First-principles data

We ran r²SCAN+rVV10//rev-vdW-DF2 on the dissociation of Mo(HBr)(NH)* into Mo(NH)* and HBr* on Mo/N-terminated β-Mo2N(001) (remark: the same calculation in rev-vdW-DF2 missed its lab check) and found that its activation barrier from the adsorbed reactant is 0.32 eV.

When an In atom (bonded to 6 O; 2.70 Å from the defect) at interstitial H (charge +1; as a hydroxyl; nearest metals Zn at 2.3 Å, Zn at 2.5 Å, In at 2.7 Å, Ga at 2.9 Å and Ga at 3.0 Å) in amorphous multicomponent oxide with In, Ga and Zn cations in a mole ratio of 2:2:1 is calculated with HSE06 on r²SCAN geometries (remark: such values missed their lab check, which had only other elements; a learned potential made the glass; includes a lasting rearrangement of the glass), the quadrupole coupling C_Q of ¹¹⁵In is -115 MHz.

When interstitial F next to interstitial F in InGaZnO4 (P2/m) (Ga and Zn ordered in rows, charge -2, on the O site with 2 Ga at 1.90 Å and 2 Zn at 1.99 to 2.34 Å) is calculated with r²SCAN (remark: such values missed their lab check), the initial-state O 1s binding-energy shift from the perfect crystal (one atom 1.5 Å from the defect's centre) is -2.10 eV, the initial-state O 1s binding-energy shift from the perfect crystal (one atom 2.9 Å from the defect's centre) is -0.66 eV, the initial-state O 1s binding-energy shift from the perfect crystal (one atom 3.1 Å from the defect's centre) is -1.17 eV, the initial-state O 1s binding-energy shift from the perfect crystal (one atom 3.3 Å from the defect's centre, the lower in value of 2 sorts there) is -1.22 eV, the initial-state O 1s binding-energy shift from the perfect crystal (one atom 3.3 Å from the defect's centre, the higher in value of 2 sorts there) is -0.65 eV and the initial-state O 1s binding-energy shift from the perfect crystal (one atom 3.4 Å from the defect's centre) is -0.80 eV.

We ran ωB97M(2)//PBE0-D3(BJ) on the gas-phase reaction PMe2(CF3) → PMe2 + CF3 and found that its bond dissociation enthalpy at 298 K is 324.8 kJ/mol.

When Ge-Ge bond cleavage by F⁻ in the germanium cluster model GeH2F-GeH3 in water (3 further explicit waters, etchant at 1 mol/L, an alternative to the lowest path found, associative path) is calculated with PBE0-D3(BJ)/SMD//B3LYP-D4 (remark: this method missed its lab check; rough, as a constrained structure stands in for a saddle; ωB97M-V's barriers for Ge and SiGe are far above those from measured etch rates), the Gibbs energy barrier at 25 °C (largest rise from the reactants or any minimum reached first) is 134.8 kJ/mol.

We ran r²SCAN+rVV10 on SiMe3F adsorbed on bare anatase TiO2(101) (coverage 0.86 per nm², intact) (remark: at best metastable, as a reacted form is lower in r2SCAN+rVV10) and found that its deformation energy of the surface is 0.10 eV, its deformation energy of the adsorbate is 0.05 eV, its interaction energy of the deformed adsorbate and surface is -1.07 eV and its nonlocal dispersion term of the adsorption energy is -0.33 eV.

We ran PBEsol on r²SCAN geometries on an aluminum-on-carbon substitution (Al_C) in MoC (No. 187) (remark: not checked against measurements) and found that its solution energy (against bulk Al and diamond) is 5.44 eV.

We ran PBEsol on w-AlN:Y with Y at 41.7% of cation sites (stress-free, one quasi-random Al28Y20N48 cell, single domain) (remark: the same calculation in r2SCAN+rVV10 missed its lab check) and found that its piezoelectric constant d33 is 31.1 pm/V, its piezoelectric constant d31 is -13.1 pm/V, its piezoelectric constant d15 is -5.9 pm/V and its piezoelectric constant d33,f of a clamped film (along c) is 13.52 pm/V.

We ran PBEsol (partly with r²SCAN force constants) + T-matrix and Boltzmann transport on a phosphorus-on-hafnium substitution (P_Hf) in monoclinic HfO2 (No. 14) (charge +1, P relaxed off the site, no free-carrier scattering, 1e20 defects/cm³, averaged over directions) (remark: the same calculation in r2SCAN missed its lab check on dopants that give free carriers; the host's anharmonic force constants fit less well than usual) and found that its lattice thermal conductivity at 300 K (with only the defect's mass change) is 12.3 W/(m K).

When the reaction Mo(NtBu)2(NMe2)2 → Mo(NtBu)(NMe2)2* + NtBu* (Mo(NtBu)2(NMe2)2 = bis(tert-butylimido)bis(dimethylamido)molybdenum) on bare Ru(0001) slab (1.57 nm² cell, gas at 10 Pa) is calculated with transition-state theory on r²SCAN+rVV10 (remark: this method missed its lab check on sticking probabilities; other bonds change too; with estimated vibrations), the log10 of the prefactor of the reaction from the adsorbed state in s⁻¹ (250 °C) is 14.0 and the log10 of the rate constant of the reaction from the adsorbed state in s⁻¹ (250 °C) is 10.4.

We ran scalar-relativistic PBE0 on a pair of neutral He and Pb atoms in vacuum (lowest electronic state found, relative to the separate atoms) (remark: not checked against measurements; lacks spin-orbit coupling, which matters here) and found that its interaction energy (0.6 Å apart) is 169.2 eV, its interaction energy (0.7 Å apart) is 104.3 eV, its interaction energy (0.8 Å apart) is 66.40 eV, its interaction energy (0.9 Å apart) is 42.91 eV, its interaction energy (1 Å apart) is 27.94 eV and its interaction energy (1.1 Å apart) is 18.32 eV.

When TiSi2 (No. 70) (C54 structure, axes b < a < c, in shear on (001) along [110], other stresses relaxed) is calculated with RPBE (remark: not checked against measurements), the engineering shear strain at the peak stress is 23.4 %.

When the gas-phase dissociation HfCl3Br → HfCl2Br + Cl is calculated with B2GP-PLYP-D3(BJ)//ωB97X-D3(BJ) (remark: not checked against measurements), the bond dissociation energy at 0 K is 5.26 eV.

When Re adatom on a free-standing 1T-HfS2 monolayer with a nearest-neighbour S divacancy across the layer, one vacancy in the top and one in the bottom face (where it lands, in a periodic sheet of 46 atoms) is calculated with r²SCAN+rVV10 (remark: the spin state depends on the k-mesh), the highest filled level relative to the vacuum (on the atom's side) is -5.14 eV and the lowest empty level relative to the vacuum (on the atom's side) is -4.94 eV.

We ran r²SCAN with semicore states on an O atom (bonded to 2 In and 1 Ga at 1.88 to 2.09 Å) in indium gallium oxide (amorphous, 1 In per 1 Ga) (defect-free, quenched sample 1) (remark: such values missed their lab check; a learned potential made the glass; the sign means little, as η is near 1) and found that its quadrupole coupling C_Q of ¹⁷O is 4.98 MHz.

When Mn on Ga's site in zinc-blende GaAs (F-43m) (charge -1, 5 unpaired electrons, no free-carrier scattering, 1e20 defects/cm³) is calculated with PBEsol (partly with r²SCAN force constants) + T-matrix and Boltzmann transport (remark: the same calculation in r2SCAN missed its lab check on dopants that give free carriers; the defect's scattering is probably a little low; leaves out scattering by the defect's spin or reorientation), the lattice thermal conductivity at 300 K (free paths limited by boundaries to 20 nm) is 5.33 W/(m K), the lattice thermal conductivity at 300 K (free paths limited by boundaries to 100 nm) is 10.4 W/(m K) and the lattice thermal conductivity at 300 K (free paths limited by boundaries to 1000 nm) is 18.1 W/(m K).